LaIrNi2 (R3m) was studied in DFT-r2SCAN, where its lattice parameter a equals 4.234 Å, its c lattice constant equals 14.59 Å, its density equals 9.865 g/cm^3, its mean nearest-neighbor separation equals 2.503 Å and its minimum distance between any two atoms equals 2.448 Å.
orthorhombic Ni5As2 (1 1 0) (#72) (film thickness 10.3 Å) was studied in BEEF-vdW, where its E_vac − E_F equals 4.79 eV.
cubic In3Se4 (#227) was studied in DFT-HSE06, where its heat of formation equals -0.55 eV per atom.
The (010) surface of Mg2Pd3Zn4 (C2/m) (7.8 Å film) was studied in DFT-PBEsol, where its N(E) within ~0.2 eV of E_F equals 0.351 states/eV per atom.
Neutral antisite Mn on the Pd sublattice (4-fold site) in tetragonal Ca2MnPd3As4 (#115) (supercell of 30 atoms) was studied in r2SCAN+rVV10, where its N(E) within ~0.4 eV of E_F equals 0.311 states/eV per atom, its spin polarization around the Fermi energy equals 5.95 %, its net magnetic moment of the simulation cell (spin only) equals 16.81 μ_B and its maximum local spin moment equals 4.181 μ_B.
Within vdW-DF-cx, tetragonal YGeS (#129) (remark: doubtful: it includes the strain energy of another functional's geometry) is found to have a heat of formation of -1.53 eV per atom.
orthorhombic Cs2Te3 (1 1 0) (#36) (film thickness 13.7 Å) was studied in DFT-r2SCAN, where its CBM depth below vacuum equals 3.07 eV.
Within PET-OMat-S (machine-learned potential), Y2Ni8SiGe (Immm) is found to have a G_Hill of 66.50 GPa, a Young's modulus (Voigt–Reuss–Hill average) of 173.4 GPa, a highest zone-center phonon frequency of the computed cell of 382.0 cm-1, a ΔE_mix vs. Cmmm YNi4Si and Cmmm YNi4Ge of -0.239 meV per atom, a Hill-averaged Poisson ratio of 0.303 and a v_L (polycrystal) of 5.607 km/s.
double perovskite Ba2CaTeO6 (1 1 0) (film thickness 8.9 Å) was studied in HISS+SOC, where its calculated VBM–CBM gap equals 4.36 eV.
monoclinic B8C4SeS3 (#5) was studied in DFT-PBEsol, where its highest zone-center phonon frequency of the computed cell equals 1021 cm-1, its median optical excitation energy equals 6.966 eV and its ΔE_mix vs. I-42d B2CS and I-42d B2CSe equals 11.54 meV per atom.
Within DFT-PBEsol, neutral O in an interstitial position in monoclinic HfTi3VN5 (#8) (supercell of 30 atoms) is found to have a N(E) within ~0.4 eV of E_F of 0.404 states/eV per atom.
A neutral F vacancy in Na3MoO3F3 (R3) (30-atom cell) was studied in DFT-HSE06 (remark: doubtful: the result may have an error that comes from the set-up or the analysis), where its maximum local spin moment equals 0.382 μ_B.
A Sc dopant on a Ti site in cubic TiRhCu4 (#216) (1-in-4 replacement) was studied in optB88-vdW, where its N(E) within ~0.4 eV of E_F equals 0.644 states/eV per atom.
Within DFT-PBEsol, orthorhombic ZrMnGe (0 1 0) (#62) (film thickness 7.4 Å) is found to have a specific surface energy of 2.23 J/m^2.
monoclinic FeCo4Pd3 (#6) was studied in DFT-r2SCAN, where its volume equals 12.8 A^3/atom.
Within PET-MAD-S 1.6 (machine-learned potential), orthorhombic InGaSb2 (0 1 0) (#26) (film thickness 7.7 Å) is found to have a specific surface energy of 0.43 J/m^2.